According to r²SCAN molecular dynamics, one impact of a neutral 14 eV Ar atom on graphite(0001) (incident at 45° from the normal, on a line that passes 1.90 Å from C at the top and 0.92 Å from C at the top, slab at 0 K) (remark: not checked against measurements; one trajectory, not a mean) has a kinetic energy of the reflected Ar of 6.08 eV, a share of its energy that the reflected Ar keeps of 43.4 %, an exit angle of the reflected Ar (from the normal) of 58 degrees and a scattering angle of the reflected Ar (from its incident direction) of 77 degrees.